Simulation summary

- monoclinic HfO₂ (P2₁/c), hydrogen–lanthanum complex (Hᵢ–La_Hf), charge +1, spin 1/2, about C1 symmetry, nucleus: Hf with 7 O at 2.02 to 2.47 Å, 2.05 Å from the atom with the most spin: DD-PBE0 on HSE06 geometries (remark: the isotropic part lacks core polarization) A_iso(¹⁷⁷Hf) -21.6 MHz, axial hyperfine constant b of hafnium-177 with A∥ = a + 2b -0.95 MHz